Simulation summary

According to r2SCAN on r2SCAN+rVV10 geometries, a surface Ru atom (bonded to 9 Ru, and to S of the adsorbate; 0.9 Å below the adsorbate-free surface's top heavy atom) beside reacted SF4 (split into F3S (on Ru) and F (on Ru)) on Ru(0001) with one hcp-bound O atom per four top-layer Ru atoms (2×2 periodicity) (at a coverage of 0.99/nm²) (remark: other products may be lower) has a Bader charge on Ru in the ground state of 0.01 e and a Q_Bader of Ru (final state, incl. core-hole charge) of -0.29 e. According to harmonic transition-state theory on r2SCAN+rVV10//rev-vdW-DF2, breakdown of CHCH(C)O already adsorbed on rhodium (211) into CHCHO* and adsorbed C (remark: the same calculation in rev-vdW-DF2 missed its lab check on barriers; the slab's lower magnetic state isn't used) has a log10 of the forward rate constant in s⁻¹ at 200 °C of 9.1, a log10 of the forward rate constant in s⁻¹ at 300 °C of 9.9, a log10 of the forward rate constant in s⁻¹ at 400 °C of 10.4 and a log10 k_b (s⁻¹ per site, unit coverages) at 300 °C of 0.1. At the ωB97M-V//ωB97X-D3(BJ) level, the gas-phase ion-pair formation e⁻ + Si(OMe)2 → Si(OMe)⁺ + OCH3⁻ + e⁻ (remark: not checked against measurements) shows a 0 K thermochemical threshold energy of 9.37 eV. According to r2SCAN + T-matrix and Boltzmann transport, Ge on P's site in zinc-blende GaP (F-43m) (charge -1, no free-carrier scattering, 1e20 defects/cm³) (remark: this method missed its lab check on dopants that give free carriers; the defect's scattering is probably a little low) has an average inverse relaxation time for phonon-defect scattering at 0.5 THz of 0.0044 ns⁻¹, an average inverse relaxation time for phonon-defect scattering at 1 THz of 0.086 ns⁻¹, an average inverse relaxation time for phonon-defect scattering at 1.5 THz of 0.66 ns⁻¹, an average inverse relaxation time for phonon-defect scattering at 2 THz of 5.1 ns⁻¹ and an average inverse relaxation time for phonon-defect scattering at 3 THz of 48 ns⁻¹. According to r2SCAN+rVV10, the surface of amorphous Al2O3, initially clean, with HF adsorbed at an areal density of 0.9 nm⁻² (1.11 nm² supercell) (remark: a rebuilt layer, which a real surface needn't reach; one patch of a glass that a learned potential made) has an initial-state mean Bader charge of the surface oxygen atoms that go on to bond 1 added H of -1.68 e, a ⟨q_Bader⟩ after modification, surface O coordinated by 1 added H of -1.48 e, a starting mean length of the surviving O–Al back bonds at surface O to which 1 added H will be bonded of 1.719 Å and a post-modification average O–Al back-bond distance (unbroken bonds) at surface O sites with 1 added H of 1.857 Å. According to PBEsol, the band of the Si-O stretch of O bonded to Ga and Si (one mode per cell) at the reacting site after the step O-H* + GaMe3 → O-GaMe2* + CH4 on α-cristobalite SiO2(101) with 4.9 single silanols per nm² (1.6 nm² cell) (remark: the product may have lower forms) has an average bond length for the stretching mode of 1.611 Å. At the B2GP-PLYP-D3(BJ)//ωB97X-D3(BJ) level, the gas-phase dissociative electron attachment e⁻ + SiHCl2Br → SiHCl2⁻ + Br (remark: not checked against measurements) shows a 0 K thermochemical threshold energy of 1.67 eV. According to B2GP-PLYP-D3(BJ)//ωB97X-D3(BJ), the gas-phase ion-pair formation e⁻ + ZrCpMe2 → ZrMe2⁺ + Cp⁻ + e⁻ (remark: not checked against measurements) has a 0 K thermochemical threshold energy of 9.02 eV.